Task: estimate the DFT (PBE) result for Cu2Sb-type MnAlGe(001) surface (film thickness 11.7 Å).
Answer: work function 4.5 eV